Relaxed structures from a DFT study of Au on Si's site next to interstitial Na in Si (Fd-3m)

They can include metastable forms, forms that only their symmetry keeps from distorting, and reference structures, such as a clean host or a free molecule. Many lattices were held, and may come from another functional. Learned potentials proposed many of the starting structures, and made any amorphous part.

A supercell with the defect (1 Au, 1 Na and 215 Si atoms, charge +1, net moment 1 μB), relaxed in HSE06:
217
Lattice="16.3327 0 0 0 0 16.3327 0 -16.3327 0" pbc="T T T"
Si 0.683 -15.65 0.68
Si 6.125 -15.647 0.679
Si 11.572 -15.641 0.677
Si 3.401 -12.932 0.682
Si 8.846 -12.927 0.679
Si 14.292 -12.928 0.68
Si 0.679 -10.209 0.681
Si 6.121 -10.218 0.688
Si 11.57 -10.214 0.679
Si 3.399 -7.494 0.688
Si 8.846 -7.497 0.684
Si 14.29 -7.491 0.679
Si 0.686 -4.767 0.676
Si 6.121 -4.768 0.683
Si 11.572 -4.767 0.681
Si 3.402 -2.041 0.68
Si 8.847 -2.039 0.681
Si 14.298 -2.037 0.678
Si 4.766 -14.288 2.042
Si 10.214 -14.277 2.036
Si 15.653 -14.289 2.039
Si 2.042 -11.568 2.042
Si 7.486 -11.567 2.047
Si 12.931 -11.569 2.042
Si 4.762 -8.854 2.044
Si 10.209 -8.857 2.039
Si 15.652 -8.848 2.042
Si 2.035 -6.132 2.037
Si 7.484 -6.131 2.037
Si 12.935 -6.127 2.037
Si 4.761 -3.404 2.037
Si 10.213 -3.4 2.034
Si 15.675 -3.398 2.019
Si 2.042 -0.68 2.037
Si 7.488 -0.674 2.036
Si 12.938 -0.669 2.029
Si 3.396 -15.646 3.392
Si 8.852 -15.641 3.386
Si 14.293 -15.647 3.401
Si 0.681 -12.928 3.401
Si 6.125 -12.923 3.403
Si 11.57 -12.921 3.406
Si 3.404 -10.21 3.406
Si 8.848 -10.201 3.412
Si 14.291 -10.208 3.401
Si 0.682 -7.491 3.403
Si 6.124 -7.486 3.401
Si 11.572 -7.498 3.39
Si 3.387 -4.76 3.388
Si 8.852 -4.769 3.385
Si 14.336 -4.769 3.357
Si 0.683 -2.037 3.395
Si 6.124 -2.038 3.389
Si 11.585 -2.037 3.379
Si 4.736 -6.135 4.737
Si 10.218 -6.127 4.741
Si 7.486 -3.409 4.736
Si 13.011 -3.384 4.684
Si 4.746 -0.689 4.744
Si 10.229 -0.664 4.731
Si 2.045 -14.285 4.763
Si 7.497 -14.28 4.751
Si 12.932 -14.285 4.761
Si 4.77 -11.563 4.769
Si 10.208 -11.561 4.769
Si 15.652 -11.569 4.762
Si 2.04 -8.852 4.763
Si 7.485 -8.83 4.774
Si 12.93 -8.847 4.764
Si 15.657 -6.126 4.758
Si 2.034 -3.404 4.756
Si 15.665 -0.669 4.755
Si 11.712 -4.8 5.984
Si 11.576 -15.651 6.118
Si 0.683 -15.641 6.121
Si 6.079 -15.613 6.074
Si 3.403 -12.923 6.125
Si 8.847 -12.924 6.127
Si 14.288 -12.924 6.124
Si 0.683 -10.214 6.124
Si 6.128 -10.198 6.132
Si 11.561 -10.192 6.131
Si 3.397 -7.488 6.125
Si 14.305 -7.497 6.121
Si 8.849 -7.442 6.143
Si 0.68 -4.766 6.121
Si 6.08 -4.744 6.078
Si 8.885 -2.059 6.056
Si 3.383 -2.036 6.117
Si 14.315 -2.037 6.108
Si 10.374 -3.529 7.322
Si 7.37 -6.125 7.434
Si 7.421 -0.646 7.407
Si 4.754 -14.282 7.493
Si 10.214 -14.289 7.479
Si 15.658 -14.278 7.48
Si 2.04 -11.571 7.485
Si 7.487 -11.563 7.489
Si 12.924 -11.561 7.485
Si 4.746 -8.855 7.487
Si 15.655 -8.858 7.484
Si 10.198 -8.825 7.496
Si 2.031 -6.134 7.483
Si 12.955 -6.128 7.476
Si 4.723 -3.419 7.472
Si 15.659 -3.4 7.48
Si 2.034 -0.675 7.484
Si 12.963 -0.664 7.465
Si 3.402 -15.66 8.845
Si 8.849 -15.636 8.845
Si 14.308 -15.642 8.843
Si 0.682 -12.927 8.847
Si 6.126 -12.927 8.847
Si 11.566 -12.924 8.846
Si 8.844 -10.198 8.85
Si 14.284 -10.203 8.847
Si 0.677 -7.497 8.847
Si 11.554 -7.446 8.846
Au 8.895 -4.828 8.801
Si 14.307 -4.768 8.841
Na 8.849 -2.148 8.84
Si 11.637 -2.059 8.809
Si 0.679 -2.039 8.845
Si 3.395 -10.217 8.853
Si 6.098 -7.482 8.86
Si 3.38 -4.775 8.852
Si 6.081 -2.099 8.855
Si 2.045 -14.29 10.209
Si 7.482 -14.291 10.211
Si 12.943 -14.28 10.197
Si 4.765 -11.569 10.21
Si 10.205 -11.563 10.207
Si 15.647 -11.569 10.208
Si 2.028 -8.864 10.21
Si 7.486 -8.834 10.208
Si 12.923 -8.833 10.21
Si 4.715 -6.151 10.222
Si 15.656 -6.131 10.208
Si 2.031 -3.403 10.21
Si 12.956 -3.409 10.208
Si 4.756 -0.694 10.218
Si 15.658 -0.674 10.206
Si 10.264 -6.128 10.32
Si 7.354 -3.613 10.334
Si 10.285 -0.647 10.271
Si 6.127 -15.665 11.566
Si 0.682 -15.646 11.568
Si 11.618 -15.614 11.615
Si 3.407 -12.932 11.569
Si 8.846 -12.927 11.567
Si 14.292 -12.924 11.57
Si 0.674 -10.219 11.573
Si 6.126 -10.202 11.566
Si 11.563 -10.199 11.566
Si 3.374 -7.512 11.583
Si 8.836 -7.482 11.594
Si 14.294 -7.487 11.571
Si 0.677 -4.769 11.573
Si 11.616 -4.746 11.613
Si 8.836 -2.102 11.609
Si 3.388 -2.048 11.578
Si 14.304 -2.039 11.569
Si 5.995 -4.839 11.697
Si 4.765 -14.298 12.928
Si 10.201 -14.283 12.94
Si 15.652 -14.288 12.928
Si 2.042 -11.576 12.93
Si 7.483 -11.568 12.928
Si 12.926 -11.564 12.925
Si 4.76 -8.855 12.936
Si 10.208 -8.856 12.946
Si 15.65 -8.856 12.932
Si 2.029 -6.132 12.939
Si 15.657 -3.404 12.933
Si 2.036 -0.675 12.932
Si 7.474 -0.697 12.937
Si 12.949 -0.69 12.946
Si 7.472 -6.15 12.977
Si 12.958 -6.135 12.959
Si 4.7 -3.397 12.994
Si 10.221 -3.42 12.968
Si 3.403 -15.653 14.29
Si 8.847 -15.66 14.291
Si 14.3 -15.647 14.297
Si 0.68 -12.93 14.292
Si 6.125 -12.933 14.287
Si 11.57 -12.924 14.292
Si 3.399 -10.215 14.294
Si 8.842 -10.217 14.299
Si 14.288 -10.211 14.29
Si 0.673 -7.494 14.295
Si 6.113 -7.51 14.32
Si 11.569 -7.489 14.296
Si 3.368 -4.778 14.326
Si 8.842 -4.775 14.313
Si 14.306 -4.76 14.307
Si 0.682 -2.041 14.292
Si 6.116 -2.049 14.307
Si 11.575 -2.037 14.309
Si 7.485 -14.29 15.649
Si 12.932 -14.285 15.649
Si 2.042 -14.292 15.651
Si 4.762 -11.576 15.653
Si 10.21 -11.572 15.654
Si 15.652 -11.569 15.652
Si 2.041 -8.851 15.654
Si 7.483 -8.864 15.665
Si 12.931 -8.853 15.653
Si 4.756 -6.131 15.665
Si 10.209 -6.134 15.662
Si 15.656 -6.131 15.659
Si 2.031 -3.401 15.664
Si 7.484 -3.405 15.663
Si 12.937 -3.404 15.66
Si 4.76 -0.675 15.659
Si 10.209 -0.675 15.659
Si 15.657 -0.678 15.652

A supercell with the defect (1 Au, 1 Na and 215 Si atoms, charge +1, net moment 3 μB), relaxed in HSE06:
217
Lattice="16.3327 0 0 0 0 16.3327 0 -16.3327 0" pbc="T T T"
Si 0.68 -15.651 0.681
Si 6.122 -15.65 0.681
Si 11.571 -15.65 0.682
Si 3.401 -12.929 0.68
Si 8.849 -12.927 0.681
Si 14.293 -12.929 0.682
Si 0.68 -10.208 0.681
Si 6.122 -10.209 0.681
Si 11.572 -10.21 0.68
Si 3.401 -7.489 0.682
Si 8.846 -7.491 0.68
Si 14.293 -7.489 0.68
Si 0.679 -4.765 0.682
Si 6.122 -4.766 0.682
Si 11.571 -4.766 0.68
Si 3.398 -2.042 0.682
Si 8.846 -2.041 0.681
Si 14.294 -2.042 0.681
Si 4.761 -14.289 2.039
Si 10.211 -14.284 2.036
Si 15.653 -14.29 2.041
Si 2.041 -11.568 2.041
Si 7.484 -11.567 2.034
Si 12.932 -11.569 2.041
Si 10.209 -8.854 2.034
Si 4.762 -8.848 2.04
Si 15.653 -8.848 2.041
Si 2.038 -6.128 2.038
Si 7.484 -6.13 2.036
Si 12.933 -6.127 2.037
Si 4.76 -3.404 2.038
Si 10.21 -3.404 2.036
Si 15.66 -3.402 2.034
Si 2.037 -0.68 2.037
Si 7.485 -0.678 2.037
Si 12.935 -0.678 2.038
Si 14.292 -15.652 3.402
Si 3.391 -15.649 3.393
Si 8.846 -15.643 3.387
Si 0.679 -12.929 3.401
Si 6.12 -12.92 3.393
Si 11.57 -12.929 3.402
Si 3.401 -10.207 3.402
Si 8.849 -10.215 3.394
Si 14.292 -10.21 3.402
Si 0.681 -7.489 3.401
Si 6.123 -7.487 3.4
Si 11.574 -7.499 3.389
Si 3.393 -4.762 3.395
Si 8.848 -4.769 3.39
Si 14.309 -4.77 3.384
Si 0.68 -2.042 3.4
Si 6.122 -2.041 3.393
Si 11.573 -2.043 3.392
Si 7.493 -14.27 4.743
Si 7.482 -8.86 4.749
Si 4.749 -6.13 4.749
Si 10.202 -6.147 4.738
Si 7.478 -3.414 4.745
Si 12.963 -3.395 4.73
Si 4.744 -0.688 4.744
Si 10.222 -0.66 4.736
Si 2.039 -14.289 4.761
Si 12.934 -14.288 4.76
Si 4.762 -11.566 4.761
Si 10.211 -11.566 4.759
Si 15.653 -11.569 4.762
Si 2.041 -8.848 4.762
Si 12.932 -8.849 4.762
Si 15.656 -6.127 4.761
Si 2.038 -3.404 4.759
Si 15.656 -0.678 4.758
Si 11.648 -4.834 6.045
Si 0.679 -15.65 6.122
Si 6.065 -15.593 6.064
Si 11.572 -15.649 6.122
Si 3.392 -12.92 6.12
Si 8.846 -12.921 6.121
Si 14.292 -12.929 6.123
Si 0.681 -10.21 6.122
Si 6.122 -10.208 6.124
Si 11.57 -10.208 6.124
Si 3.401 -7.488 6.125
Si 8.849 -7.505 6.11
Si 14.305 -7.499 6.12
Si 0.681 -4.766 6.122
Si 6.109 -4.764 6.109
Si 3.393 -2.041 6.122
Si 8.852 -2.037 6.063
Si 14.302 -2.043 6.12
Si 10.344 -3.447 7.35
Si 7.428 -6.183 7.423
Si 7.407 -0.602 7.407
Si 4.744 -14.27 7.491
Si 10.219 -14.274 7.475
Si 15.658 -14.284 7.483
Si 2.036 -11.567 7.485
Si 7.485 -11.565 7.484
Si 12.935 -11.566 7.483
Si 4.75 -8.859 7.484
Si 10.207 -8.851 7.486
Si 15.659 -8.854 7.485
Si 2.037 -6.13 7.484
Si 12.955 -6.147 7.492
Si 4.745 -3.414 7.479
Si 15.658 -3.404 7.484
Si 2.036 -0.678 7.484
Si 12.957 -0.66 7.472
Si 3.385 -15.641 8.844
Si 8.847 -15.604 8.847
Si 14.306 -15.643 8.848
Si 0.68 -12.927 8.845
Si 6.12 -12.92 8.846
Si 11.573 -12.921 8.848
Si 3.394 -10.215 8.848
Si 8.847 -10.209 8.847
Si 14.3 -10.215 8.844
Si 0.681 -7.491 8.847
Si 6.113 -7.502 8.847
Si 11.584 -7.505 8.844
Si 3.39 -4.769 8.849
Si 14.304 -4.769 8.846
Na 8.846 -2.078 8.848
Si 0.68 -2.041 8.848
Si 11.631 -2.037 8.842
Au 8.839 -4.83 8.855
Si 6.059 -2.033 8.855
Si 2.035 -14.282 10.212
Si 7.476 -14.274 10.218
Si 12.951 -14.27 10.201
Si 4.76 -11.565 10.21
Si 10.21 -11.565 10.209
Si 15.66 -11.568 10.21
Si 2.037 -8.854 10.208
Si 12.945 -8.86 10.212
Si 7.488 -8.848 10.206
Si 4.741 -6.146 10.201
Si 15.658 -6.13 10.21
Si 2.036 -3.404 10.209
Si 12.949 -3.414 10.216
Si 4.733 -0.657 10.224
Si 15.657 -0.678 10.209
Si 10.271 -6.183 10.265
Si 10.286 -0.602 10.287
Si 7.343 -3.438 10.351
Si 0.68 -15.65 11.572
Si 6.121 -15.646 11.573
Si 11.63 -15.593 11.629
Si 3.401 -12.927 11.571
Si 8.848 -12.921 11.573
Si 14.301 -12.92 11.574
Si 0.68 -10.209 11.572
Si 6.125 -10.207 11.569
Si 11.57 -10.207 11.571
Si 3.39 -7.498 11.573
Si 8.847 -7.502 11.581
Si 14.294 -7.487 11.57
Si 0.679 -4.766 11.572
Si 11.585 -4.763 11.585
Si 3.39 -2.043 11.575
Si 8.839 -2.033 11.634
Si 14.301 -2.041 11.572
Si 6.043 -4.831 11.651
Si 4.76 -14.286 12.934
Si 15.654 -14.289 12.933
Si 2.041 -11.568 12.932
Si 7.484 -11.565 12.934
Si 12.932 -11.566 12.932
Si 10.21 -8.859 12.943
Si 4.763 -8.849 12.931
Si 15.653 -8.848 12.932
Si 2.038 -6.127 12.932
Si 12.945 -6.129 12.944
Si 10.215 -3.414 12.949
Si 15.656 -3.404 12.934
Si 2.036 -0.677 12.936
Si 10.202 -14.27 12.95
Si 7.493 -6.146 12.953
Si 4.727 -3.395 12.967
Si 7.47 -0.657 12.961
Si 12.95 -0.688 12.95
Si 3.401 -15.651 14.293
Si 8.85 -15.641 14.309
Si 14.301 -15.649 14.302
Si 0.681 -12.929 14.293
Si 6.123 -12.927 14.293
Si 11.573 -12.92 14.302
Si 3.401 -10.209 14.292
Si 8.846 -10.215 14.3
Si 14.292 -10.207 14.292
Si 0.679 -7.489 14.293
Si 6.12 -7.498 14.303
Si 11.569 -7.487 14.293
Si 3.381 -4.771 14.313
Si 8.845 -4.769 14.304
Si 14.299 -4.762 14.3
Si 0.679 -2.042 14.296
Si 6.118 -2.043 14.304
Si 11.571 -2.041 14.301
Si 2.041 -14.29 15.653
Si 7.482 -14.282 15.659
Si 12.932 -14.289 15.655
Si 4.762 -11.568 15.652
Si 10.208 -11.567 15.658
Si 15.653 -11.568 15.653
Si 7.486 -8.854 15.657
Si 2.042 -8.848 15.652
Si 12.932 -8.848 15.652
Si 4.761 -6.127 15.656
Si 10.21 -6.13 15.657
Si 15.656 -6.128 15.656
Si 2.032 -3.402 15.661
Si 7.484 -3.404 15.658
Si 12.935 -3.404 15.656
Si 4.758 -0.677 15.658
Si 10.21 -0.678 15.658
Si 15.656 -0.68 15.657
